Simulation summary

When baddeleyite-structured HfO2(111) with a Pb(001) overlayer is calculated with r2SCAN+rVV10 (remark: this method failed a lab check: a work of adhesion's change between two substrates), the work of separation is 0.380 J/m², the work of adhesion (at most twice the metal's surface energy) is 0.385 J/m² and the contact angle is 100 degrees.
We ran r2SCAN+rVV10 on R-3m RbLaO2(0001) on I41/a CaWO4(112) and found that its work of separation is 0.219 J/m², its shortest distance across is 3.00 Å and its interface dipole is -1.68 eV.
When the Pnma MoO3(100)/Fd-3m ZnGa2O4(100) heterointerface is calculated with r2SCAN+rVV10 with HSE06 band edges, the valence offset (film less substrate) is -0.163 eV and the conduction offset (film less substrate) is -1.38 eV.
We ran r2SCAN+rVV10 with HSE06 band edges on the Pnnm RuSb2(110)/Cmc21 Si2N2O(010) heterointerface and found that its valence offset (film less substrate) is 1.88 eV and its conduction offset (film less substrate) is -4.25 eV.
When the Fm-3m Ni(100)/Fd-3m MgAl2O4(100) contact is calculated with r2SCAN+rVV10 with HSE06 band edges (remark: this method failed a lab check: a barrier's change between two metals on one substrate), the electron barrier is 3.09 eV and the hole barrier is 4.18 eV.
We ran r2SCAN+rVV10 on P-6m2 WC(10-10) grown on Imma BaPbO3(121) and found that its shortest distance across is 1.31 Å and its interface dipole is -0.0529 eV.
We ran r2SCAN+rVV10 with HSE06 band edges on the I4/mcm SrS2(100)/Fd-3m Si(100) heterointerface, fit 2 and found that its valence offset (film less substrate) is -0.254 eV and its conduction offset (film less substrate) is 1.01 eV.
We ran r2SCAN+rVV10 on Pnma YAlO3(100) grown on Pnma YCrO3(100) and found that its work of separation is 3.93 J/m², its shortest distance across is 1.92 Å and its interface dipole is 0.196 eV.
When P6/mmm LaCu2(10-11) on R-3m AgScO2(0001) is calculated with r2SCAN+rVV10 with HSE06 band edges (remark: this method failed a lab check: a barrier's change between two metals on one substrate), the electron barrier is 0.215 eV and the hole barrier is 3.31 eV.
When F-43m Li2AgSb(110) on Pnma LaGaO3(100) is calculated with r2SCAN+rVV10 with HSE06 band edges, the valence offset (film less substrate) is 4.30 eV and the conduction offset (film less substrate) is -0.541 eV.
We ran r2SCAN+rVV10 on Sc2Si2O7(110) with a Sb(0001) overlayer and found that its spacing is 2.58 Å.
When an Al2Ba2O5 gate dielectric on GaN is calculated with r2SCAN with hybrid band edges (remark: a learned potential made the glass), the hole barrier is 0.697 eV.
When LiTaO3(11−20) with an Au(111) overlayer is calculated with r2SCAN+rVV10, the spacing is 2.24 Å.
When Fm-3m Ir2P(111) on Fddd RuGa2(001) is calculated with r2SCAN+rVV10, the shortest distance across is 2.46 Å and the interface dipole is 0.686 eV.
We ran r2SCAN+rVV10 with HSE06 band edges on the P-4m2 InGaP2(100) [zincblende (110)]/P63/mmc AgCoO2(10-10) heterointerface and found that its valence offset (film less substrate) is 0.864 eV and its conduction offset (film less substrate) is -0.150 eV.
When I4/mmm In(101) on P-3m1 SiTe2(10-10), fit 4 is calculated with r2SCAN+rVV10, the work of separation is 0.663 J/m², the shortest distance across is 2.62 Å and the contact potential is -1.28 eV.